* Co-Al compound CoAl$_{6}$, film with its surfaces parallel to the (001) planes, approximately 13 Å thick: DFT-PBE electronic DOS in a window of about ±0.2 eV centered on the Fermi energy 0.443 states/eV per atom
* AlGaAs2 (Cm): optB88-vdW (remark: doubtful: it includes the strain energy of another functional's geometry) mixing enthalpy with respect to P63mc GaAs and P63mc AlAs 3.126 meV per atom
* orthorhombic SnTi$_{3}$, (001) face, t$_{film}$ = 9.5 Å: PW91 work function 3.9 eV
* Ni$_{2}$B (nickel boride) (I4/mcm), Cu substituting for Ni, 1 of 16 replaced: DFT (LDA) (remark: doubtful: it includes the strain energy of another functional's geometry) energy of substitution 0.6 eV
* rutile VO$_{2}$, (001) face, t$_{film}$ = 4.3 Å: DFT-PBE average nearest-neighbor distance ⟨d$_{NN}$⟩ 1.808 angstrom, distance between the top and bottom atomic planes of the slab 2.756 angstrom, shortest interatomic contact 1.797 angstrom
* ScAlN2 (P4/mmm): PET-MAD-S 1.6 (machine-learned potential) θ$_{D}$ from the mean sound velocity 1018 K
* HfSiO4 (I41/amd), (110) surface, 7.0 Å film: HSE06@PBE electron affinity (EA) 3.0 eV
* Nb$_{3}$S$_{4}$ (niobium sulfide) (P6$_{3}$/m): DFT-r2SCAN formation energy per atom -1.3 eV/atom
* Ta$_{2}$NbC$_{3}$ (tantalum niobium carbide) (Immm), (010) face, t$_{film}$ = 8.9 Å: DFT-PBEsol computed E$_{gap}$ 0.0 eV
* YSeH (P-6m2), (11-20) face, t$_{film}$ = 3.8 Å: LAK electron affinity (EA) 4.5 eV
* Tc, (0001) film, about 9 Å thick, with Fe for the outermost Tc: DFT (LDA) magnetic moment per atom 1.4 μB per atom
* Sn$_{2}$SiGe$_{3}$ (P3m1), neutral missing Ge atom (next to 1 Ge and 3 Sn), cell size N$_{atoms}$ = 24: DFT-PBE (remark: doubtful) electronic DOS in a window of about ±0.4 eV centered on the Fermi energy 0.272 states/eV per atom
* InGaBAs3 (P3m1), (11-20) surface, 5.9 Å film: DFT (LDA) electron affinity (EA) 4.8 eV
* Pb$_{2}$Na$_{2}$K$_{2}$PN$_{3}$ (Fmm2): PET-MAD-S 1.6 (machine-learned potential) formation energy per atom 0.3 eV/atom
* ordered In$_{0.5}$Al$_{0.5}$N (Pmn2$_{1}$), neutral In self-interstitial, 32-site supercell, all Δμ = 0 relative to the elemental phases: SevenNet-l3i5 (machine-learned potential) formation energy 6.7 eV
* Pd$_{2}$Si (palladium silicide) (P31m): DFT (LDA) electronic DOS in a window of about ±0.4 eV centered on the Fermi energy 0.204 states/eV per atom
* Sn2PbO4 (P42/mbc): DFT-PBEsol volume per atom 18 Å³/atom
* ordered Na$_{0.5}$Li$_{0.5}$AlO$_{2}$ (C2/m), (010) face, t$_{film}$ = 5.7 Å: DFT-PBE (remark: doubtful: it includes the strain energy of another functional's geometry) γ$_{surf}$ 1.4 J/m^2
* diamond cubic Si (Fd-3m), (111) surface, 18.8 Å film, hydrogen-capped: DFT-PBEsol computed minimum direct band gap 1.565 eV; vs experiment: bulk Si (diamond, Fd-3m): smallest direct gap 3.45 eV (single crystal, onset of direct transitions)
* HfNbSe$_{4}$ (hafnium niobium selenide), nanosheet: DFT-PBE work function 5.0 eV
* ordered Si$_{0.5}$Ge$_{0.5}$ (Cm), neutral interstitial Cu atom, 30-site supercell, μ_Si at the Si-rich limit: DFT-PBE (remark: doubtful: it includes the strain energy of another functional's geometry) formation energy 1.7 eV
* trigonal GaVC2 (gallium vanadium carbide) (P3m1), (11-20) surface, 6.7 Å film: PET-OMAD-S (machine-learned potential) γ$_{surf}$ 1.3 J/m^2
* TaNbO$_{5}$ (tantalum niobium oxide) (Pm), W substituting for Ta, (001) biaxial strain ε$_{∥}$ = +2.4% (ordered-cell indexing), 1 of 4 sublattice sites: DFT-PBEsol lattice parameter a 3.931 angstrom, lattice constant b 3.945 angstrom, c-axis length 6.691 angstrom, ⟨d$_{NN}$⟩ (dopant site, 6-fold coordination) 1.951 angstrom, per-atom volume change ΔV/V$_{0}$ -0.259 %
* Mg2ZnO3 (P21/m), neutral Zn vacancy, 24-atom cell, from the pure elements: DFT-r2SCAN formation energy 5.8 eV